First-principles data

When the etch step (*Ge)GeH2(OH) + HF(g) + H2O(g) → *GeH + GeH2F(OH)(g) + H2O(g) (HF breaking the last Ge-Ge back bond, with H2O as the proton's relay) on H-Ge(111) surface with each top Ge atom singly terminated (1.25 nm² slab model) is calculated with r²SCAN+rVV10 (remark: its k-points omit Γ, so the gap may be too wide), the slab HOMO energy vs. vacuum before the reaction step is -4.89 eV, the slab LUMO energy vs. vacuum before the reaction step is -3.41 eV, the highest occupied energy level of the slab relative to vacuum after the reaction step and removal of any gaseous product is -4.69 eV and the vacuum-aligned lowest unoccupied level of the product slab, free of gaseous products is -3.20 eV.
When an In atom (bonded to 6 O; to 5 O without the defect; 3.71 Å from the defect) at an O vacancy (charge 0; the missing O was bonded to 3 Ga; nearest metals Ga at 1.5 Å, Ga at 1.5 Å, Ga at 3.4 Å, Ga at 3.7 Å and Ga at 3.7 Å) in non-crystalline In-Ga oxide of metal composition In:Ga = 1:5 is calculated with LAK on r²SCAN geometries (remark: such values missed their lab check, which had only other elements; a learned potential made the glass; includes a lasting rearrangement of the glass), the ¹¹⁵In NQCC (C_Q) is 185 MHz.
When the reaction HfCpCl3* + H* → HfCpCl2* + HCl* on Hf/N-terminated HfN(100) is calculated with harmonic transition-state theory on r²SCAN+rVV10//rev-vdW-DF2 (remark: the same calculation in rev-vdW-DF2 missed its lab check on barriers; freeing the products takes more than this barrier; only an estimate, as no saddle converged; a reactant or product has no intact minimum), the lg(kf/s⁻¹) at 200 °C, site-normalised, unit coverages is -18.5, the lg(kf/s⁻¹) at 300 °C, site-normalised, unit coverages is -12.9 and the lg(kf/s⁻¹) at 400 °C, site-normalised, unit coverages is -9.0.
We ran r²SCAN+rVV10 on a C atom (bonded to 3 H and C; C-C 1.53 Å) of intact adsorbed ZnEt2 on Ru(0001), with a quarter layer of O in hcp hollows (2×2) (coverage 0.57 per nm²) (remark: at best metastable, as a reacted form is lower) and found that its bond distance R(C–H) is 1.09 Å and its height above the topmost non-hydrogen atom of the adsorbate-free surface is 2.5 Å.
We ran LAK on r²SCAN geometries on beryllium-doped InAlP₂ (P-4m2) with [Be_In] = 1.4×10²¹ cm⁻³ (12.5% of that sublattice) (neutral dopants arranged periodically in an ordered alloy, fixed undoped r2SCAN cell, without spin-orbit interaction) (remark: the same calculation in HSE06 missed its lab check) and found that its c-axis optical effective mass of the pure host with the Fermi level rigidly shifted to give the same hole density is 0.758 mₑ and its rigid-band in-plane (⊥ c) optical effective mass of the undoped host at the same hole density is 0.720 mₑ.
We ran CCSD(T)//ωB97X-D3(BJ) on the gas-phase dissociative electron attachment e⁻ + AuCl(PF3) → Au(PF3) + Cl⁻ (remark: not checked against measurements) and found that its Eth (thermochemical, 0 K) is 0.97 eV.
We ran r²SCAN+rVV10//rev-vdW-DF2 on AlH₃(N(CH₃)₃) on Mo(110) with 8.0 Cl nm⁻² preadsorbed (lateral cell area: 1.12 nm²) (remark: the same calculation in rev-vdW-DF2 missed its lab check on clean surfaces; the layer rearranges into a higher form than its reference, and a lower one may exist; it may split as it lands) and found that its surface binding energy of the adsorbate, Eb (negative if bound) is -1.98 eV.
We ran DFT-PBEsol on Ca₄Zr₃O₁₀ (Ruddlesden-Popper) ((001) film at +2% biaxial strain, space group Pc, the ideal Ruddlesden-Popper cell's axes a ≤ b, single domain at 0 K and fixed strain) (remark: not checked against measurements; the Ruddlesden-Popper cell can't hold tilts that may lower it; the cell is polar, so this may be a frozen ferroelectric's response) and found that its effective dielectric constant perpendicular to the film plane over a ±1 MV/cm field range is 23.2, its out-of-plane ΔP at 1 MV/cm (stiffer polarity) is 1.95 μC/cm2 and its energy-storage density W at 1 MV/cm normal to the film in the stiffer sense is 0.97 J/cm³.
We ran r²SCAN+rVV10 on a single yttrium adatom on the bare NiSi(010) surface indexed in the Pnma setting with b as the smallest lattice parameter (remark: the adatom is metastable, as it's lower once it enters or rearranges the surface; the thin slab distorts; the surface is metastable, as it has a lower form) and found that its shortest distance to an Ni atom at the most stable adsorption site is 2.63 Å, its adatom height at the lowest-energy site, relative to the outermost atom of the clean surface is 1.41 Å, its Bader charge in the most favourable adsorption site is 1.60 e and its magnitude of the Hirshfeld atomic spin population N↑ − N↓ of the adatom at the minimum-energy site is 0.00 Bohr magnetons.
When an O atom (neighbours In at 2.08 Å (which has 5 O), In at 2.09 Å (5 O), Zn at 2.13 Å (3 O), In at 2.45 Å (6 O); 3.12 Å from the defect) at an O vacancy holding two H (charge 0; as two H on metals; the missing O was bonded to 2 In and 2 Zn; nearest metals In at 2.1 Å, Zn at 2.3 Å, In at 2.4 Å, Zn at 2.6 Å and Zn at 3.7 Å) in amorphous InGaZnO_x (In/Ga/Zn molar ratio 5/1/3) is calculated with DFT-r2SCAN (remark: not checked against measurements; a learned potential made the glass; with the core hole its sign may differ), the initial-state O 1s core-level shift (CLS) from the mean O binding energy in the defect-free film is 0.32 eV and the initial-state O 1s core-level shift (CLS) from the same atom's binding energy in the pristine structure is 0.55 eV.
We ran DD-PBE0 on HSE06 geometries on La on Hf's site next to Ta on Hf's site in monoclinic HfO2 (space group P21/c) (charge +1, spin 1/2, about C1 symmetry, nucleus: Hf with 7 O at 2.02 to 2.49 Å, 2.04 Å from the atom with the most spin) (remark: the isotropic part lacks core polarization) and found that its isotropic hyperfine coupling constant of ¹⁷⁷Hf is -21.1 MHz and its ¹⁷⁷Hf anisotropic hyperfine parameter b (A∥ = a + 2b) is -0.93 MHz.
When the gas-phase oxidative addition Ir(C2H4)Cp + Cl2 → Ir(C2H4)CpCl2 is calculated with ωB97X-D3(BJ), the 298 K reaction entropy at 1 bar is -157.4 J/(mol K) and the vibrational zero-point term in ΔrH is 12.3 kJ/mol.
We ran DFT-r2SCAN on PtAl₂ (space group Fm3̄m, no. 225) (C1 (fluorite) structure, hydrostatic pressure held at 4 GPa, pulled along [111] with the remaining stresses relaxed to that hydrostatic state, stress and strain zeroed after pressurization) (remark: past the first instability in r2SCAN) and found that its bond distance r_Pt–Al (bond with the largest elongation, ε_tensile = 15%) is 2.750 Å, its bond distance r_Pt–Al (bond with the largest elongation, ε_tensile = 17.5%) is 2.801 Å, its bond distance r_Pt–Al (bond with the largest elongation, ε_tensile = 20%) is 2.854 Å, its bond distance r_Pt–Al (bond with the largest elongation, ε_tensile = 22.5%) is 2.916 Å, its bond distance r_Pt–Al (bond with the largest elongation, ε_tensile = 25%) is 2.981 Å and its bond distance r_Pt–Al (bond with the largest elongation, ε_tensile = 27.5%) is 3.048 Å.
When an H atom (of a hydroxyl; nearest O at 1.002 and 1.67 Å; its O has Ga at 1.89 Å (which has 5 O), Ga at 1.90 Å (4 O)) at interstitial H (charge -1; as a hydroxyl; nearest metals Ga at 2.3 Å, Ga at 2.4 Å, Ga at 2.6 Å, Ga at 2.7 Å and Ga at 2.8 Å) in amorphous InGaZnO_x (In/Ga/Zn molar ratio 1/4/1) is calculated with LAK on r²SCAN geometries (remark: such values missed their lab check, which had only other elements; a learned potential made the glass; metals trap two of the electrons, and in HSE06 such forms are almost never as stable as charge +1; includes a lasting rearrangement of the glass), the ²H quadrupole coupling C_Q (eQV_zz/h) is 0.184 MHz and the ηQ is 0.13.
When a Ru dopant on a C site (Ru_C) in Si₂CN₄ (space group Aea2, no. 41) is calculated with DFT-r2SCAN (remark: the spin is unsure), the m_loc(Ru), q = -1, PAW-sphere projection is 0.62 Bohr magnetons and the m_loc(Ru), q = -3, PAW-sphere projection is 0.59 Bohr magnetons.
We ran transition-state theory on PBEsol with r²SCAN+rVV10's prefactor on an individual Cr atom on an uncovered AlN(101̄0) substrate (remark: the same calculation in r2SCAN+rVV10 missed its lab check on barriers; assumes that the spin changes freely along the path) and found that its single-path hopping rate in the second most favourable direction at 25 °C is 2.5e-08 s⁻¹, its single-path hopping rate in the second most favourable direction at 100 °C is 0.00034 s⁻¹, its single-path hopping rate in the second most favourable direction at 250 °C is 17 s⁻¹ and its single-path hopping rate in the second most favourable direction at 400 °C is 7200 s⁻¹.
We ran PBEsol on HSE06 geometries on a Hf–La defect pair (Hf_Al–La_Al) in alpha-Al₂O₃ (charge +2, spin 1/2, about C1 symmetry, nucleus: Hf with 6 O at 1.99 to 2.08 Å, part of the defect, 5.39 Å from the atom with the most spin) (remark: the isotropic part lacks core polarization) and found that its isotropic hyperfine coupling constant of ¹⁷⁷Hf is -0.73 MHz and its ¹⁷⁷Hf anisotropic hyperfine parameter b (A∥ = a + 2b) is 0.04 MHz.
We ran DFT-r2SCAN on an In atom (bonded to 4 O; 2.56 Å from the defect) at interstitial H (charge +1; as a hydroxyl; nearest metals Zn at 2.4 Å, Ga at 2.5 Å, In at 2.6 Å, In at 2.8 Å and In at 2.9 Å) in amorphous In-Ga-Zn oxide (In:Ga:Zn = 4:1:1) (remark: such values missed their lab check, which had only other elements; a learned potential made the glass) and found that its ¹¹⁵In NQCC (C_Q) is -268 MHz and its ηQ is 0.08.
We ran DFT-r2SCAN on Cu_i at the Ga-terminated core of the 30° Shockley partial in GaSb (space group F4̄3m, no. 216) (Burgers vector 1/6⟨112⟩, line along ⟨110⟩, glide plane (111), core structure: glide set, with its core atoms paired along the line, one defect per 17.3 Å of line) and found that its dNN(Cu) at the dislocation core, q = +1 is 2.49 Å, its Löwdin atomic charge of Cu at the dislocation core (defect charge state +1) is 0.77 e, its distance r from the core center, most stable site, charge state +1 is 1.7 Å and its percentage excess in Voronoi volume, in the pristine core, at its preferred site in charge state +1 is 2.7 %.
When C/Ni(111) (ferromagnetic) (2.1 carbon atoms per square nanometre, energetically most favourable site) is calculated with r²SCAN+rVV10 on rescaled rev-vdW-DF2 geometries (remark: the same calculation in rev-vdW-DF2 missed its lab check on pure metals), the ΔE_ads(C) vs. CH₄(g) − 2 H₂(g) (< 0 exothermic) is 2.36 eV.
When Si₃N₄ (space group P31c, no. 159) (α-Si₃N₄-type, uniaxial tension along [21̄1̄0], other stresses relaxed) is calculated with DFT-r2SCAN, the volume strain εV in tension at ε = 15% is 7.7 %, the volume strain εV in tension at ε = 17.5% is 8.9 %, the volume strain εV in tension at ε = 18.4% is 9.4 %, the volume strain εV in tension at ε = 18.8% is 9.6 % and the volume strain εV in tension at ε = 19.1% is 9.7 %.
We ran r²SCAN+rVV10 on an S atom (in C2H5S; bonded to C, and to Zn of the surface; accepting 2 H bonds from O) of reacted EtSH (split into C2H5S (on Zn) and H2O (with OH from the slab, with no bond to the surface)) on hydroxylated wurtzite ZnO(101̄0) slab with surface densities of 3.0 terminal OH, 3.0 bridging OH and 3.0 H₂O per nm² (areal coverage of 0.75 per square nanometer) (remark: other products may be lower) and found that its bond distance R(S–C) is 1.83 Å, its adsorbate–surface S–Zn bond length is 2.28 Å, its smallest hydrogen–acceptor separation in hydrogen bonds donated to this atom by oxygen is 2.18 Å and its height above the topmost non-hydrogen atom of the adsorbate-free surface is 0.7 Å.
When the etch step ClF3(g) → Cl (on 1 Ti) + 3 F (each on 1 Ti) (ClF3 breaking its Cl-F bond) on clean (100) surface of TiN (A = 1.16 nm² per surface cell) is calculated with rev-vdW-DF2//r²SCAN+rVV10 (remark: not checked against measurements), the energy of the product relative to the separated reactants is -12.47 eV.
We ran DFT-r2SCAN on RuSi (space group Pm-3m) (in tension along [210], other stresses relaxed) (remark: past the first instability in r2SCAN) and found that its true stress at 21.2% elongation is 29.1 GPa and its true stress at 22.5% elongation is 27.5 GPa.
When a Zn atom (bonded to 4 O at 1.93 to 2.06 Å) in amorphous In-Ga-Zn oxide (In:Ga:Zn = 2:3:1) (defect-free, quenched sample 8) is calculated with DFT-r2SCAN (remark: such values missed their lab check; a learned potential made the glass), the ⁶⁷Zn C_Q is 19.2 MHz and the ηQ is 0.17.
When the elementary step SiH₂Cl* → SiH₂* + Cl* at the Si/Ti-terminated (0001) surface of Ti₅Si₃ is calculated with harmonic transition-state theory on RPBE//rev-vdW-DF2 (remark: the program warned about an electronic state; the barrier may be too low, as DFT didn't follow the whole path), the base-10 logarithm of the forward reaction rate constant in s⁻¹ at 200 °C is 7.1, the base-10 logarithm of the forward reaction rate constant in s⁻¹ at 300 °C is 8.1, the base-10 logarithm of the forward reaction rate constant in s⁻¹ at 400 °C is 8.8 and the log10 of the backward rate constant in site⁻¹ s⁻¹ at 300 °C and unit coverages is 1.0.
When the band of the bend of OH bonded to Si (one mode per cell) at the reacting site after the step O-H* + Hf(NEtMe)4 → O-Hf(NEtMe)3* + HNEtMe on fully passivated Si(100)-2×1 with one OH on each dimer atom along one side of the row and one H on each along the other (A_cell = 1.2 nm²) is calculated with r²SCAN+rVV10 (remark: not checked against measurements; the product may have lower forms), the IR intensity per cell from the dynamic dipole normal to the surface is 14 km/mol.
We ran HSE06 ΔSCF on r²SCAN+rVV10 geometries on an N atom (in C6H18N3Ti; bonded to 2 C and Ti, and to Y of the surface; one of 2 alike) of the adsorbed product of the step O-H* + Ti(NMe2)4 → O-Ti(NMe2)3* + HNMe2 on Y₂O₃(111) (bixbyite, hydroxylated, bridging OH: 3.1 nm⁻²) (areal coverage of 0.52 per square nanometer) (remark: its lab check passed, but had no case like this; the product may have lower forms) and found that its N 1s BE (vs. E_vac of the adsorbate-free surface, one-point calibration to experiment) is 402.31 eV.
We ran RPBE on r²SCAN geometries on an Be atom inserted into amorphous NbN (initially placed in the largest voids and relaxed, averaged over sites) (remark: the same calculation in r2SCAN missed its lab check; a learned potential made the glass; the glass settled further at some sites; single hops understate the barrier to diffusion) and found that its lowest hopping barrier (single jump) is 1.20 eV and its saddle-point solution energy of the lowest-barrier hop vs. bulk Be is 1.05 eV.
We ran PBEsol on r²SCAN geometries on an Al dopant on a Si site (Al_Si) in IrSi (space group Pnma, no. 62) (chemical potentials bounded by the elemental phases or spontaneous vacancy formation, competing compounds not considered) (remark: not checked against measurements) and found that its dissolution energy of Al from bulk Al (Ir-rich) is -1.11 eV and its dissolution energy of Al from bulk Al (Si-rich) is 0.35 eV.
When a Mn dopant on a Hf site (Mn_Hf) in zircon-type HfSiO₄ (charge +2, spin 5/2, about Cs symmetry, nucleus: O with 1 Si at 1.66 Å, 1 Mn at 1.85 Å and 1 Hf at 2.21 Å, 1.85 Å from the atom with the most spin) is calculated with PBEsol on HSE06 geometries (remark: the sign means little, as η is near 1), the electric quadrupole interaction constant eQV_zz/h of O-17 is 4.91 MHz.
We ran DFT-HSE06 on a Bi dopant on a P site (Bi_P) in Ga₃AlP₄ (space group P4̄3m, no. 215) (alloy with ordered site occupancies) and found that its dNN(Bi–Al) at q = 0 is 2.59 Å and its displacement of Bi from the lattice site in charge state 0 is 0.02 Å.